Computed values

| compound | symmetry | method | enthalpy of formation [eV per atom] |
|---|---|---|---|
| Cd2Os2O7 | No. 227 | r2SCAN | -1.24 |
| Li4NiCo3O8 | No. 166 | r2SCAN | -1.70 |
| Cu4NiO5 | No. 59 | r2SCAN | -0.78 |
| Ta5In3 | P4/mmm | PBE | 0.12 |